Simulation summary

When cobalt incorporated on the boron sublattice (Co_B) in B1 N1 (F-43m, no. 216) (charge -1, spin 3/2, about Td symmetry, nucleus: B with 4 N at 1.50 to 1.58 Å, 2.59 Å from the atom with the most spin, mean of 12 alike) is calculated with DFT-HSE06 (remark: in a test radical the isotropic part was over 25% off the all-electron value), the isotropic ¹¹B hyperfine coupling a is 0.33 MHz and the axial ¹¹B hyperfine coupling b (A∥ = a + 2b) is 1.23 MHz.